B2GP-PLYP-D3(BJ)//ωB97X-D3(BJ) run on reaction MoO2HCl(g) + e⁻ → MoO2Cl⁺(g) + H(g) + 2e⁻ (remark: not checked against measurements) finished: thermodynamic threshold (T = 0 K) = 12.05 eV
B2GP-PLYP-D3(BJ)//ωB97X-D3(BJ) run on the gas-phase dissociative electron attachment e⁻ + SiH(vinyl) → SiH⁻ + C2H3 (remark: not checked against measurements) finished: thermodynamic threshold (T = 0 K) = 2.45 eV
r²SCAN run on Cl-passivated Si(111) (one Cl per top-layer Si), recoil ejection of SiCl from the surface, kick 50° from the outward normal at a random open azimuth to the group SiCl as a whole, which has 3 Si-Si bonds to the surface and whose Si lies 2.06 Å below the highest atom, 1.15 nm² cell at 0 K finished: mean length of its Si-Si bonds to the surface (before the kick) = 2.35 Å, Si-Cl bond length within the group (before the kick) = 2.06 Å, initial net Bader charge of the group = 0.04 e
PBEsol run on Pb at the Σ5 (210)[001] symmetric tilt grain boundary in fcc Cu, one solute atom per 0.86 nm² (remark: only its sign in r2SCAN was checked against measurements) finished: solute-induced change in the work of separation per solute atom in the Rice-Wang model, lowest-energy site on either fracture surface (negative = embrittling) = -1.42 eV
r2SCAN+rVV10//rev-vdW-DF2 run on Mo(cyclo[CCHCHCHCH])CpCl2 adsorbed on Mo(110) (remark: the same calculation in rev-vdW-DF2 missed its lab check; some starts fell apart, so it may be short-lived) finished: formation energy relative to Mo(s), CH4(g), HCl(g) and H2(g) = 5.32 eV
r2SCAN+rVV10 on rescaled PBEsol geometries run on CoSi2, close-packed A-step edge (square microfacet) on the (111) face, fluorite phase, monolayer step from vicinal (113), unreconstructed 5.4 Å terraces topped by an intact Si-Co-Si triple layer, PBEsol-preferred edge termination at the middle of the chemical potential range, its most undercoordinated atom Si with 5 neighbors, 1 extra Si per repeat unit beyond bulk and terraces (remark: this method missed its lab check) finished: step-edge formation energy per repeat (Δμ at the centre of the window between the elemental limits) = 923 meV, formation energy per unit length of step edge (chemical potentials centered between the pure-element bounds) = 245.9 meV/Å, ledge energy per edge period in equilibrium with a pure cobalt reservoir = 1247 meV, ledge energy per edge period in equilibrium with a pure silicon reservoir = 598 meV
scalar-relativistic PBE0 run on an isolated pair of neutral Xe and Pt atoms, lowest electronic state found, head-on collision, by centre-of-mass energy (remark: not checked against measurements) finished: distance of closest approach at 300 eV = 1.030 angstrom, distance of closest approach at 1000 eV = 0.772 angstrom, distance of closest approach at 3000 eV = 0.568 angstrom
B3LYP-D4/C-PCM run on the aqueous oxidation of the Si-H bond of Si(SiH3)2F-H (a cluster model of silicon) by HO2⁻, 3 further explicit waters, etchant at 1 mol/L, multistep oxidation (remark: this method missed its lab check) finished: G(top) − G(bottom) at 25 °C for the two points that set the ωB97M-V barrier = 46.3 kJ/mol
HSE06 run on B4C in Cm, H(i) (remark: a lower state may be missing) finished: most positive thermodynamically stable charge state = 1 e, q_min (lowest stable charge state) = -1 e
DD-r2SCAN run on beta-Si3N4, Cd(Si), lowest-energy configuration for each charge state (remark: the spin is unsure; the supercell may bias an open shell's anisotropy; not checked against measurements) finished: P_min (q = 0), lowest principal value of the elastic dipole tensor P_ij (P > 0 for expansion) = 18.0 eV, intermediate eigenvalue of the elastic dipole tensor in charge state 0 (positive for lattice expansion) = 27.7 eV, P_1 in the 0 charge state (elastic dipole principal values ordered P_1 ≥ P_2 ≥ P_3, positive for dilatation of the crystal) = 33.4 eV
rev-vdW-DF2 run on splitting of CH3N(C)CH2CH2N(C)CH2* into CH3N(C)CH2CH2NC* + CH2* on the mixed aluminum/cobalt-terminated CoAl(110) surface (remark: not checked against measurements) finished: energy of reaction with all species adsorbed separately = -0.48 eV
LAK on r2SCAN geometries run on amorphous phase of In-Ga-Zn-O with 2:3:1 cation stoichiometry, Ga atom (bonded to 4 O; to 5 O without the defect; 3.57 Å from the defect) at interstitial H (charge -1; as H on metal; nearest metals Ga at 1.5 Å, Ga at 1.9 Å, Ga at 3.1 Å, Ga at 3.6 Å and In at 3.8 Å) (remark: such values missed their lab check; a learned potential made the glass; usually not the lowest form at this charge; includes a lasting rearrangement of the glass) finished: ⁷¹Ga C_Q = -26.1 MHz
LAK + Landauer transport run on Σ37 (750)[001] symmetric tilt grain boundary in fcc Rh (remark: the same calculation in r2SCAN missed its lab check) finished: area-specific resistance = 0.233 fΩ m², R̄ = 35.4 %, area-normalized Landauer conductance = 1.524 ×10¹⁵ S/m²
PBE0-D3(BJ) run on the gas-phase reaction CrO2(OtBu)2 → CrO2(OH)(OtBu) + Me2C=CH2 (remark: not checked against measurements) finished: 298 K reaction enthalpy = 86.7 kJ/mol, reaction entropy at 298 K and 1 bar = 194 J/(mol K)
PBE0-D3(BJ) run on gas-phase reaction PbI4 → PbI3 + I finished: r(Pb-I), leaving ligand, reactant geometry = 2.745 angstrom, total bond order to the leaving ligand (Wiberg-Mayer analysis) = 0.87, relaxed force constant of the breaking bond = 136 N/m, Bader charge of the leaving ligand in the reactant = -0.26 e, vertical electronic dissociation energy (unrelaxed fragments) = 183 kJ/mol
optB88-vdW//rev-vdW-DF2 run on reaction Ni(dmap)2* → Ni(CH3N(CH3)CHCH(CH3)O)(dmap)* + H* on Si-terminated NiSi2(111), dmap: 1-dimethylamino-2-propoxide (remark: the same calculation in rev-vdW-DF2 missed its lab check) finished: E_a from the adsorbed reactant = 2.01 eV, energy of the activated complex relative to the reactant in the gas phase = 0.32 eV
r2SCAN ΔSCF on r2SCAN+rVV10 geometries run on clean NiAl(110), surface Ni atom (bonded to H, 6 Al and 4 Ni; 0.2 Å below the adsorbate-free surface's top heavy atom; one of 2 alike) beside reacted HI (split into I (on Al and Ni) and H (on Ni)), θ = 1.08 nm⁻² (remark: its lab check passed, but had no case like this; other products may be lower) finished: binding energy of the Ni 2p3/2 photoemission line (zero at the Fermi level, calibrated using one measured line) = 852.80 eV, XPS chemical shift of Ni 2p3/2 from the substrate component = -0.07 eV, Ni 2p3/2 core-level shift excluding final-state screening, relative to the same line of the substrate = -0.09 eV, Ni 2p3/2 core-level shift from the substrate line (final-state part only) = 0.02 eV
HSE06 run on an O vacancy with added H near the interface of amorphous HfO2 on amorphous InGaZn4O7, 0.2 Å into the amorphous HfO2 from interface 1 (remark: one site in one model; shallow levels aren't counted; the passivant doesn't stay bonded at the defect; includes a wider rearrangement of the stack) finished: q for E_VBM ≤ E_F ≤ E_CBM in a-InGaZn4O7 = 3 e
RPBE run on substitutional S on the Sc site at the Σ5 (310)[001] symmetric tilt grain boundary in L1₂-ordered Al3Sc, solute concentration at the boundary of 1 atom/1.06 nm² (remark: not checked against measurements) finished: Rice-Wang ΔW_sep per solute, no solute migration to a better surface site after cleavage (< 0 embrittling) = -1.28 eV
r2SCAN+rVV10 run on wurtzite-type AlN, film orientation (0001), biaxial strain ε = +2% finished: V per cation = 21.33 Å^3, axial ratio = 1.552, average internal structural parameter u = 0.3872, mean in-plane stress (tensile positive) = 9.0 GPa
rev-vdW-DF2 run on SiI2CH3* → CH3* + SiI2* on the Si-terminated C49-TiSi2(021) surface (a < c < b) (remark: not checked against measurements; an adsorbate has partly split) finished: energy of reaction with all species adsorbed separately = -0.39 eV
HSE06 run on cubic BAs in F-43m, H(i), lowest-energy configuration for each charge state (remark: not checked against measurements) finished: ΔE^f (q = +1, E_F = E_v, hydrostatic, ΔV/V_0 = -1.5%) = 103 meV, ΔE^f (q = +1, E_F = E_v, hydrostatic, ΔV/V_0 = +1.5%) = -104 meV, E_f(ε) − E_f(0) for charge state q = +1 with E_F at the VBM, biaxial strain ε = -2% in the (001) plane, most favorable orientation = 303 meV, E_f(ε) − E_f(0) for charge state q = +1 with E_F at the VBM, biaxial strain ε = +2% in the (001) plane, most favorable orientation = -28 meV, E_form(ε = -1%) − E_form(ε = 0), uniaxial σ ∥ [110], q = +1, E_F = E_V, lowest-energy orientation = 95 meV, E_form(ε = +1%) − E_form(ε = 0), uniaxial σ ∥ [110], q = +1, E_F = E_V, lowest-energy orientation = -36 meV
DLPNO-CCSD(T)/CBS//B3LYP-D4 plus ωB97M-V/SMD solvation run on process H2O2 + Si(OH)3(OSiF(OH)2) → SiF(OH)2(OOH) + Si(OH)4 in the aqueous phase, undissociated solutes at 1 mol L⁻¹ in pure water, no explicit solvent molecules (remark: checked against only a few measurements) finished: ΔG of reaction (25 °C) = 33.0 kJ/mol
transition-state theory on optB88-vdW//r2SCAN+rVV10 run on bare Ru(0001) surface, reaction Hf(OtBu)4 → Hf(OtBu)3* + OtBu* (Hf(OtBu)4 = tetrakis(tert-butoxo)hafnium) at a full inhibitor layer of acetylacetone (enol) (bound by Hacac → C5H7O2* + ½ H2; 2.5 per nm²), less one molecule per cell,, supercell area 1.57 nm², p_gas = 10 Pa (remark: not checked against measurements; from a constrained structure, not a true saddle; the product can fall back, so it assumes a further step that takes 1 s; with estimated vibrations) finished: log10(net TOF / s⁻¹) at 150 °C, without competing reactions = -9.2, log10(net TOF / s⁻¹) at 250 °C, without competing reactions = -10.5, log10(net TOF / s⁻¹) at 350 °C, without competing reactions = -11.7